Compound & Space group & System & Theory & Remark & Result \\
\hline
hexagonal MoTaTe4 & P-6m2, #187 & +1% (0001) biaxial strain & rev-vdW-DF2 & - & electronic density of states near the Fermi level (within about 0.2 eV) 0.542 states/eV per atom; total energy per atom referenced to zero strain 2.032 meV/atom; average in-plane stress (tensile positive) 1.339 GPa \\
Fe6ZnGe & P2/m & - & DFT (PBE) & - & electronic density of states near the Fermi level (within about 0.2 eV) 0.667 states/eV per atom; spin polarization ratio near the Fermi energy -13.30 %; maximum local spin moment 2.479 Bohr magnetons \\
rhombohedral LaSr4 & R-3m, #166 & - & DFT-LDA & - & electronic density of states near the Fermi level (within about 0.2 eV) 1.621 states/eV per atom \\
B2 ScPt & Pm-3m, #221 & - & DFT (PBE) & - & electronic density of states near the Fermi level (within about 0.2 eV) 0.629 states/eV per atom; ⟨vF⟩ 6.868 10⁵ m/s \\
hexagonal In2B2N3P & P-6m2, #187 & - & DFT (PBE) & doubtful & electronic density of states near the Fermi level (within about 0.2 eV) 0.372 states/eV per atom \\
LuSi2 & P6/mmm & +0.5% biaxial strain in the (0001) plane & DFT (PBE) & - & electronic density of states near the Fermi level (within about 0.2 eV) 0.537 states/eV per atom; ⟨vF⟩ 6.982 10⁵ m/s; total energy per atom referenced to zero strain 0.346 meV/atom; average in-plane stress (tensile positive) 0.854 GPa \\
Cu2ScPd & P4/mmm & - & DFT-LDA & - & electronic density of states near the Fermi level (within about 0.2 eV) 0.846 states/eV per atom; ⟨vF⟩ 3.082 10⁵ m/s \\
corundum vanadium trioxide & R-3c, #167 & - & DFT-LDA & doubtful & electronic density of states near the Fermi level (within about 0.2 eV) 0.522 states/eV per atom; spin polarization ratio near the Fermi energy 1.80 % \\